## V_OH defect (one H inside an O vacancy) in a-In-W-Zn-O with In:W:Zn = 3:1:2, H bound to Zn/In at 1.72/1.89 Å, q = -1, no O closer to H than the one at 2.60 Å
r2SCAN results
remark: a learned potential made the glass; this method's wavenumbers just missed their lab check
frequency of the highest harmonic H mode: 1250 cm-1
q_Bader(H): -0.43 e

## O vacancy holding one H in amorphous In-Sb oxide (In:Sb = 5:1), -1 charge state, H–In bond lengths 1.83 Å and 2.11 Å, shortest H···O distance 2.55 Å
r2SCAN results
remark: a learned potential made the glass; this method's wavenumbers just missed their lab check
frequency of the highest harmonic H mode: 1486 cm-1
q_Bader(H): -0.46 e

## an O vacancy holding one H in amorphous Sn-Zn oxide (Sn:Zn = 1:1), charge -1, with H bonded to Sn at 1.76 Å, Zn at 1.93 Å, and 2.34 Å from the nearest O
r2SCAN results
remark: a learned potential made the glass; this method's wavenumbers just missed their lab check
frequency of the highest harmonic H mode: 1665 cm-1
q_Bader(H): -0.40 e

## an O vacancy holding one H in amorphous Sn-Zn oxide (Sn:Zn = 1:2), charge -1, with H bonded to Zn at 1.63 Å, Zn at 1.64 Å, and 2.23 Å from the nearest O
r2SCAN results
remark: a learned potential made the glass; this method's wavenumbers just missed their lab check
frequency of the highest harmonic H mode: 1674 cm-1
q_Bader(H): -0.41 e